Computed values

Within DFT (PBEsol), the ordered Mg0.5Cd0.5Se (11-20) surface in R-3m (3.9-Å-thick slab) is found to have a conduction band minimum below the vacuum level of 4.1 eV.
Within DFT-LDA, the MgVN2 (11-20) surface in R-3m (4.3-Å-thick slab) is found to have a density of states N(E) averaged over approximately EF ± 0.2 eV of 0.352 states/eV per atom and a maximum spin magnetic moment on a single atom of 0.004 Bohr magnetons.
A neutral Te vacancy (site 1 of 5) in Hg6SeTe5 in Pm (supercell size: 24 atoms, reference: pure elements) was studied in HSE06 hybrid DFT (remark: doubtful: it includes the strain energy of another functional's geometry), where its formation energy equals 1.3 eV.
Sr2ScPd7P3 in I-4m2 was studied in vdW-DF3-opt2, where its density of states N(E) averaged over approximately EF ± 0.4 eV equals 0.416 states/eV per atom.
A thin film exposing the (110) face of MgScZr2 (approx. thickness 9 Å, Cd instead of the outermost Mg) was studied in HSE06 hybrid DFT, where its calculated E_gap equals 0.0 eV.
A two-dimensional (2D) nanosheet of HfNbSnS6 in P312 (2L) was studied in rev-vdW-DF2, where its cleavage energy Ecl equals 0.3 J/m2.
A two-dimensional (2D) nanosheet of stibnite antimony sulfide (2L) was studied in r²SCAN+D3(BJ), where its E_vac − E_VBM equals 5.6 eV.
Within DFT-LDA, delafossite copper indium oxide is found to have a calculated largest gap near EF of 0.303 eV and a calculated occupied-unoccupied gap of 0.303 eV.
the MnRhCoSi (110) surface in F-43m (6.1-Å-thick slab) was studied in r2SCAN meta-GGA, where its vacuum work function equals 4.6 eV.
Within HSE06 hybrid DFT, a neutral Kr interstitial defect in CaTlSbCl6 in P312 (supercell size: 27 atoms, reference: pure elements) (remark: doubtful: it includes the strain energy of another functional's geometry) is found to have a formation energy of 1.0 eV.
Within r2SCAN meta-GGA, a substitutional Te impurity at the As site (site 4 of 4) in Ga3Al3P2As4 in Pm (1/8 substitution) is found to have a lattice parameter along the a axis of 5.644 Å, a cell length b of 4.007 Å, a c of 11.91 Å, a mean dopant-site bond length (CN = 4) of 2.701 Å and a volume change per atom of 2.163 %.
A neutral Mg vacancy (site 1 of 7) in Mg14NiSn in Amm2 (supercell size: 32 atoms, reference: pure elements) was studied in BLYP (remark: doubtful: it includes the strain energy of another functional's geometry), where its formation energy equals 0.4 eV.
Within rVV10, ordered HfPtS1.5Se2.5 in Cm is found to have an atomic volume of 23 Å^3/atom.
Within HSE06 hybrid DFT, the (100) surface of Mn5Co in Cmmm (3.5 Å film) is found to have a magnetic moment per atom of 3.7 μ_B/atom.
A substitutional P impurity at the Se site (10-fold site) in Sr2Bi2O2Se3 in C2/m (1/9 substitution) was studied in HSE06 hybrid DFT (remark: doubtful: the cell isn't fully relaxed), where its calculated largest gap near EF equals 1.432 eV and its calculated occupied-unoccupied gap equals 0.000 eV.
Y2ScIrGa3Ge2 in Amm2 was studied in DFT (PBEsol), where its elastic Debye temperature θD equals 373.4 K.
A substitutional S impurity at the Te site in ordered Hg0.5Zn0.5Se0.75Te0.25 in R3m (1/4 substitution) was studied in r2SCAN meta-GGA, where its lattice parameter along the a axis equals 4.207 Å, its c equals 41.92 Å, its mean dopant-site bond length (CN = 4) equals 2.563 Å and its volume change per atom equals -2.205 %.
Within GAM, Co2Pt2Cu3 in R3m is found to have an E_f of 0.1 eV atom⁻¹.
Within HSE06 hybrid DFT, the Ba2Cu2Cd2S5 (100) surface in C2/m (6.6-Å-thick slab) is found to have a conduction band minimum below the vacuum level of 2.0 eV.
germanium(IV) sulfide in I-42d was studied in MN15-L, where its calculated largest gap near EF equals 3.480 eV and its calculated occupied-unoccupied gap equals 3.480 eV. In experiments on GeS2 (phase not stated), the band gap is 3.4 eV.
A neutral W vacancy (site 2 of 3) in Ti3W3Al2C4 in P3m1 (48-atom cell) was studied in DFT (PBEsol), where its density of states N(E) averaged over approximately EF ± 0.4 eV equals 0.408 states/eV per atom.
the orthorhombic LuAP (001) surface (5.1-Å-thick slab) was studied in HSEsol, where its conduction band minimum below the vacuum level equals 1.9 eV.
Within DFT (PBEsol), a neutral Pd-on-Mg antisite in Mg3Y3PdGa2 in P31m (supercell size: 27 atoms, reference: pure elements) is found to have a formation energy of -0.3 eV.
the Cr2Pt6B (111) surface in Fm-3m (9.2-Å-thick slab) was studied in r2SCAN meta-GGA, where its magnetic moment per atom equals 0.8 μ_B/atom.
Within SG4, TiNb2Ge6 in C222 is found to have a calculated E_gap of 0.0 eV.
Within r2SCAN meta-GGA, a neutral Hf-on-Al antisite in HfFe2Al in P4/mmm (32 atoms per supercell) (remark: doubtful: two programs disagree under PBEsol) is found to have a net spin magnetisation per cell of 5.258 Bohr magnetons.
Within vdW-DF2, Na7PbLi8S8 in Cm (middle dopant pair) is found to have a calculated largest gap near EF of 1.582 eV and a calculated occupied-unoccupied gap of 0.974 eV.
A (111) slab of cesium hexachlorocerate(IV) in Fm-3m (18.3-Å-thick slab) was studied in HISS, where its E_vac − E_VBM equals 8.5 eV.
Within r²SCAN+D3(BJ), a neutral Mg-on-Ti antisite in magnesium orthotitanate in Pbam (supercell size: 28 atoms, reference: pure elements) is found to have a formation energy of 7.2 eV.
A substitutional Hg impurity at the Ga site (11-fold site) in Co2Ga3 in P-3m1 (Hg doping level: 16.7%) was studied in r2SCAN meta-GGA, where its lattice parameter along the a axis equals 4.009 Å, its c equals 5.048 Å, its mean dopant-site bond length (CN = 11) equals 2.803 Å and its volume change per atom equals 5.149 %.
LaRhGa in P63/mmc was studied in r2SCAN meta-GGA, where its lattice parameter along the a axis equals 4.362 Å and its c equals 8.105 Å.
Within DFT (PBEsol), the VCo2Ga3 (110) surface in P4/mmm (5.9-Å-thick slab) (remark: doubtful) is found to have a density of states N(E) averaged over approximately EF ± 0.2 eV of 0.842 states/eV per atom, a degree of spin polarisation around EF of -10.04 % and a maximum spin magnetic moment on a single atom of 1.089 Bohr magnetons.